First-principles data

one B atom on free-standing monolayer 1H-MoS2 with a double S vacancy spanning both faces at minimum separation, at the penetration transition state
functional: RPBE-D3(0) on r2SCAN+rVV10 geometries
remark: bonds of the sheet break open
net spin magnetic moment μs: 1 μ_B

interstitial O near the interfaces of the Si(001)/SiO2/Hf0.5Zr0.5O2 stack, 1.7 Å into the amorphous Hf0.5Zr0.5O2 from interface 2, the first interface of SiO2 with Hf0.5Zr0.5O2, bonded to 1 Si + 1 Zr at charge -2
functional: HSE
remark: one site in one model; the defect moves or rebonds away from this site
M_tot (spin) for charge state -2: 0.00 μ_B
shortest bond length of the O atom, to Si, charge state -2: 1.596 Å
IAO partial charge on O (charge state -2): -0.88 e

nitrogen vacancy near the Al2SiO5/GaN(0001) interface, d = 6.2 Å from interface 2 into GaN, (000-1) N-face of GaN abutting Al2SiO5, NN: 4 Ga
functional: HSE
remark: one site in one model
M_tot (spin) for charge state -1: 0.00 μ_B
R_min(Ga-Ga) across the vacancy (charge -1): 2.61 Å

interstitial O in the near-interface region of the SiO2/GaN(1-100) system, 0.5 Å from interface 1 in a-SiO2, bonded to 2 Si for q = 0 and to 2 Si for q = -2
functional: HSE
remark: one site in one model; the defect moves or rebonds away from this site
M_tot (spin) for charge state -2: 0.00 μ_B
shortest bond length of the O atom, to Si, charge state -2: 1.609 Å
IAO partial charge on O (charge state -2): -0.90 e

N_O substitutional defect near the SiO2/Al0.25Ga0.75N interface, polar-face model, interface 2 between Al0.25Ga0.75N (N face, (000-1)) and amorphous SiO2, 2.5 Å into the SiO2, 2 Si nearest neighbours
functional: HSE
remark: one site in one model
M_tot (spin) for charge state 0: 1 μ_B
shortest bond length of the N atom, to Si, charge state 0: 1.721 Å
IAO partial charge on N (charge state 0): -0.75 e
largest Hirshfeld-projected spin on any one atom, an N atom, charge state 0: 0.75 μ_B

N_O defect near the interface between amorphous Al2O3 and the amorphous InGaZnO4 beneath it, mixed Ga/In/Zn coordination (2/1/1), 6.6 Å inside a-InGaZnO4 from interface 2
functional: HSE
remark: one site in one model
M_tot (spin) for charge state +5: 0.00 μ_B
shortest bond length of the N atom, to O, charge state +5: 1.220 Å
IAO partial charge on N (charge state +5): 0.35 e

O vacancy near the a-SiO2/monolayer-MoS2 interface, 3.5 Å from interface 2 in a-SiO2, coordinated by 2 Si
functional: HSE06+D3(BJ)
remark: one site in one model
M_tot (spin) for charge state 0: 0.00 μ_B
R_min(Si-Si) across the vacancy (charge 0): 2.50 Å

regular As-As bond with added 2 F near the interface of Al2O3 on As-terminated In0.5Ga0.5As(001), 1.2 Å inside the In0.5Ga0.5As from interface 1, where its top As-terminated (001) surface meets Al2O3
functional: HSE
remark: one site in one model; the passivant doesn't stay bonded at the defect; the defect moves or rebonds away from this site
M_tot (spin) for charge state -1: 1 μ_B
largest Hirshfeld-projected spin on any one atom, an As atom, charge state -1: 0.39 μ_B

O_i point defect near the interface of a-HfO2 on a-Al2O3, 0.9 Å into the amorphous HfO2 from interface 1, bonded to 1 Hf + 1 O at charge +2, bonded to 2 Al + 1 Hf at charge -2
functional: HSE
remark: one site in one model
M_tot (spin) for charge state +2: 2 μ_B
nearest-neighbour distance of the O atom (O–O), q = +2: 1.191 Å
IAO partial charge on O (charge state +2): 0.03 e
largest Hirshfeld-projected spin on any one atom, an O atom, charge state +2: 0.98 μ_B

near-interfacial oxygen vacancy in the SiO2/Si(110) system, 4.3 Å from interface 1 in a-SiO2, coordinated by 2 Si
functional: HSE
remark: one site in one model
M_tot (spin) for charge state +1: 1 μ_B
R_min(Si-Si) across the vacancy (charge +1): 5.11 Å
largest Hirshfeld-projected spin on any one atom, an Si atom, charge state +1: 0.67 μ_B

V_O–2H complex near the interface of m-HfO2(001) on a-SiO2, at a depth of 2.0 Å in amorphous SiO2 from interface 1
functional: HSE
remark: one site in one model; the passivant doesn't stay bonded at the defect
M_tot (spin) for charge state +4: 0.00 μ_B

missing Si atom near the Al2O3/4H-SiC(0001) interface, Si-terminated (0001) 4H-SiC/Al2O3 interface 1, site 5.9 Å from it on the 4H-SiC side, bonded to 4 C
functional: HSE
remark: one site in one model
M_tot (spin) for charge state -3: 1 μ_B
R_min(C-C) across the vacancy (charge -3): 3.34 Å
largest Hirshfeld-projected spin on any one atom, an C atom, charge state -3: 0.55 μ_B

an O vacancy with added S near the interface of SiO2 on the polar faces of 4H-SiC, 0.9 Å into the amorphous SiO2 from interface 1, the Si face, (0001), of 4H-SiC against SiO2
functional: HSE
remark: one site in one model
M_tot (spin) for charge state 0: 0.00 μ_B
shortest bond length of the S atom, to Si, charge state 0: 2.041 Å
IAO partial charge on S (charge state 0): -0.42 e

one H atom on free-standing graphene with a six-atom hole (one ring) whose 6 rim atoms each carry one H, at the penetration transition state
functional: RPBE-D3(0) on r2SCAN+rVV10 geometries
remark: changing places with one of the sheet's atoms may be far easier; changing places with one of the sheet's atoms is probably far easier
net spin magnetic moment μs: 1 μ_B

near-interface O vacancy complexed with 2 F atoms at GeO2/Ge(001), at a depth of 0.4 Å in amorphous GeO2 from interface 1
functional: HSE
remark: one site in one model
M_tot (spin) for charge state 0: 0.00 μ_B

isolated nitrogen atom on freestanding graphene with a one-ring, six-atom nanopore whose 6 rim carbons are replaced by oxygen, at its lowest-energy site
functional: HSE06-D3(BJ) on r2SCAN+rVV10 geometries
remark: bonds of the sheet break open; new bonds form within the sheet
net spin magnetic moment μs: 1 μ_B

Si on Se's site in free-standing monolayer 1T-ZrSe2
functional: HSE
remark: such sites, shapes and spins missed their lab check
net spin polarization N_↑ − N_↓ in the +2 charge state: 0.0 μ_B
separation between the Si atom and its closest neighbour, Se, for q = +2: 2.39 Å
Bader charge of Si for the defect in charge state +2: 0.22 e
net spin polarization N_↑ − N_↓ in the 0 charge state: 0.0 μ_B
separation between the Si atom and its closest neighbour, Se, for q = 0: 2.36 Å
Bader charge of Si for the defect in charge state 0: -0.39 e

near-interface Si vacancy in HfO2/Si(001), 4.6 Å into the Si from interface 2, the lower (001) face of Si against HfO2, at a site bonded to 4 Si
functional: HSE
remark: one site in one model
M_tot (spin) for charge state 0: 0.00 μ_B
R_min(Si-Si) across the vacancy (charge 0): 2.76 Å

H interstitial near the Ge(001) interface with Al2O3, 3.9 Å into Ge from interface 1, upper Ge(001)/Al2O3 interface, 2 Ge bonds at q = +1, 1 Ge bonds at q = -1
functional: HSE
remark: one site in one model
M_tot (spin) for charge state -1: 0.00 μ_B
shortest bond length of the H atom, to Ge, charge state -1: 1.664 Å
IAO partial charge on H (charge state -1): -0.17 e

interstitial O near the interface of amorphous Al2O3 on amorphous SiO2, 3.4 Å into the amorphous Al2O3 from interface 1, bonded to 1 O + 1 Si at charge +1, bonded to 2 Si at charge -2
functional: HSE
remark: one site in one model; its depth differs with its charge
M_tot (spin) for charge state +1: 1 μ_B
nearest-neighbour distance of the O atom (O–O), q = +1: 1.310 Å
IAO partial charge on O (charge state +1): -0.25 e
largest Hirshfeld-projected spin on any one atom, an O atom, charge state +1: 0.56 μ_B

SiO2 on Si0.5Ge0.5(001) strained to the silicon lattice, Si dangling bond (backed by two Si and one Ge, a centre of the Pb family) with N in place of the Si near the interface, 0.9 Å deep in Si0.5Ge0.5, measured from interface 1
functional: HSE
remark: one site in one model
M_tot (spin) for charge state 0: 0.00 μ_B
shortest bond length of the N atom, to Si, charge state 0: 1.739 Å
IAO partial charge on N (charge state 0): -0.98 e

one Br atom on suspended monolayer hexagonal BN with a tetravacancy of one N and its three bonded neighbours, at its lowest-energy site
functional: RPBE-D3(0) on r2SCAN+rVV10 geometries
remark: bonds of the sheet break open
net spin magnetic moment μs: 1 μ_B
largest antiparallel local magnetic moment (magnitude, within the PAW sphere): 0.34 μ_B
maximum atomic magnetic moment, absolute value integrated over the PAW sphere: 0.54 μ_B

Ga-vacancy defect near the interface of a pseudomorphically strained Al0.25Ga0.75N epilayer on GaN(0001), Al0.25Ga0.75N side of interface 2, which is the N-polar (000-1) face of GaN, 1.0 Å in, 4 N nearest neighbours
functional: HSE
remark: one site in one model
M_tot (spin) for charge state -3: 0.00 μ_B
R_min(N-N) across the vacancy (charge -3): 3.53 Å

interstitial H near the SiO2/Si0.75Ge0.25(110) interface, with the Si0.75Ge0.25 strained to Si, 9.5 Å into the Si0.75Ge0.25 from interface 2, 2 Si neighbours at charge +1, 1 Si at charge -1
functional: HSE
remark: one site in one model
M_tot (spin) for charge state +1: 0.00 μ_B
shortest bond length of the H atom, to Si, charge state +1: 1.595 Å
IAO partial charge on H (charge state +1): -0.13 e

In_i point defect near the interface of a-Al2O3 on a-InGa3Zn2O8, 3.8 Å into the amorphous InGa3Zn2O8 from interface 1, bonded to 5 O at charge +3
functional: HSE
remark: one site in one model; the defect moves or rebonds away from this site
M_tot (spin) for charge state +3: 0.00 μ_B
shortest bond length of the In atom, to O, charge state +3: 2.054 Å
IAO partial charge on In (charge state +3): 1.19 e

single oxygen vacancy flanked by 2 N that substitute for 2 O, near the interface of amorphous SiO2 on amorphous InGaZnO4, at a depth of 0.3 Å in amorphous SiO2 from interface 1
functional: HSE
remark: one site in one model; involves a charge at which two N have bonded as N2 or its anion
M_tot (spin) for charge state +5: 1 μ_B
largest Hirshfeld-projected spin on any one atom, an N atom, charge state +5: 0.43 μ_B

interstitial O near the orthorhombic Hf0.5Zr0.5O2(100)/amorphous SiO2 interface, 1.6 Å into the orthorhombic Hf0.5Zr0.5O2 from interface 2, bonded to 2 Hf + 1 O + 1 Zr at charge +2, bonded to 1 Hf + 2 Zr at charge -2
functional: HSE
remark: one site in one model
M_tot (spin) for charge state 0: 0.00 μ_B
nearest-neighbour distance of the O atom (O–O), q = 0: 1.430 Å
IAO partial charge on O (charge state 0): -0.44 e

single Cl atom on a freestanding 1H-WS2 monolayer with one S vacancy in the top surface, at the penetration transition state
functional: rev-vdW-DF2 on r2SCAN+rVV10 geometries
remark: bonds of the sheet break open
net spin magnetic moment μs: 1 μ_B

regular Si-Si bond with added H and F near the interface of Si4O5N2 on Si(001), 1.0 angstroms inside the silicon from interface 1
functional: HSE
remark: one site in one model; its rebonding leaves an atom further out short of a bond; the defect moves or rebonds away from this site
M_tot (spin) for charge state +1: 1 μ_B
largest Hirshfeld-projected spin on any one atom, an Si atom, charge state +1: 0.47 μ_B

N_O defect near the interface between amorphous HfO2 and the amorphous InGa3Zn2O8 beneath it, 1.1 Å from interface 1 in a-HfO2, coordinated by 3 Hf
functional: HSE
remark: one site in one model
M_tot (spin) for charge state +4: 1 μ_B
shortest bond length of the N atom, to O, charge state +4: 1.265 Å
IAO partial charge on N (charge state +4): 0.12 e
largest Hirshfeld-projected spin on any one atom, an N atom, charge state +4: 0.49 μ_B

one F atom on free-standing graphene with a trivacancy, at the penetration transition state
functional: r2SCAN+rVV10
net spin magnetic moment μs: 0.00 μ_B

single Au adatom on a free-standing WSe2 (2H) monolayer at 2% biaxial compression
functional: HSE
remark: such sites, shapes and spins missed their lab check
net spin polarization N_↑ − N_↓ in the +1 charge state: 0.0 μ_B
separation between the Au atom and its closest neighbour, Se, for q = +1: 2.72 Å
perpendicular height of the Au atom above the sheet's outermost atomic plane for q = +1: 1.99 Å
Bader charge of Au for the defect in charge state +1: 0.25 e
net spin polarization N_↑ − N_↓ in the 0 charge state: 1 μ_B
separation between the Au atom and its closest neighbour, Se, for q = 0: 2.62 Å